Calculated properties

According to r2SCAN, N substituting for Si at the C core of a 90° Shockley partial in silicon carbide in F-43m (Burgers vector 1/6⟨112⟩, line along ⟨110⟩, glide plane (111), core structure: glide set, with the double-period reconstruction, one defect per 12.3 Å of line) (remark: this method missed its lab check in Si) has a binding energy to the dislocation (positive if they attract, Fermi level 0.52 eV above the valence band) of 3.42 eV and a binding energy to the dislocation (positive if they attract, Fermi level 1.72 eV above the valence band) of 3.82 eV.
At the HSE06 on r2SCAN geometries level, interstitial Hf at the perfect screw dislocation in Si in Fd-3m (Burgers vector 1/2⟨110⟩, line along ⟨110⟩, core structure: glide set, reconstructed with a double period, one defect per 15.4 Å of line) (remark: the same calculation in r2SCAN missed its lab check) shows a binding energy to the dislocation (positive if they attract, Fermi level at mid-gap, charge 0 at the core and +1 in the bulk) of 1.70 eV, a binding energy to the dislocation (positive if they attract, charge +1) of 1.55 eV and a binding energy to the dislocation (positive if they attract, charge 0) of 2.07 eV.